Computed values

| Compound | Space group | System | Method | Remark | Result |
|---|---|---|---|---|---|
| tetragonal ScRu4Sn6 | I-42m, no. 121 | (001) surface, film 14.6 angstroms in thickness | r2SCAN | - | surface energy per unit area 1.6 J/m² |
| tetragonal La8Ag6CuAu | I4/mmm, no. 139 | - | SOGGA | - | DOS within ~0.4 eV of EF 1.074 states/eV per atom |
| tetragonal RuCu2Al3 | P4/mmm, no. 123 | neutral C at an interstitial site, vs. pure elements, 24 atoms/cell | r²SCAN+SOC | - | ΔEf 3.0 eV |
| tetragonal Sc2IrAg | P4/mmm, no. 123 | In on the Ir site, 1 of 8 replaced | HSE06 | - | substitution energy E_sub 1.1 eV |
| triclinic FeTi2O5 | P-1, no. 2 | - | MS0 | - | maximum atom-resolved spin moment 3.632 μB |
| Pd5InGe | P4/mmm | Zn substituting for Pd (12-fold site), 1 in 20 | r2SCAN | - | lattice constant a 4.037 Å; lattice constant c 6.907 Å; mean distance between the dopant and its 12 nearest neighbours 2.823 Å; atomic volume change ΔΩ/Ω0 -0.145 % |
| orthorhombic Cu2O3 | Fdd2, no. 43 | (010) surface, film 14.9 angstroms in thickness | PBEsol | - | work function 6.7 eV |
| TaFeAs | P-62m | - | MGGAC | - | net magnetization 0.6 μB per atom |
| monoclinic HfZrTiTe6 | Cm, no. 8 | two-dimensional (2D) nanosheet, 1 monolayer | rev-vdW-DF2 | - | DOS within ~0.2 eV of EF 0.364 states/eV per atom |
| monoclinic ordered Cs0.5Rb0.5AgS0.5Se0.5 | Pm, no. 6 | - | PBEsol | doubtful: it relaxed to a cell whose proportions differ from the given one's by over 8% | hole eff. mass (directional harmonic avg.) 1.232 m_0 |
| monoclinic BAl4PSb2As2 | Pm, no. 6 | - | MACE-MPA-0 (machine-learned potential) | - | ΔHf -0.1 eV/atom |
| cubic MgScCu2 | Fm-3m, no. 225 | - | HSE06 | - | DOS within ~0.4 eV of EF 0.537 states/eV per atom |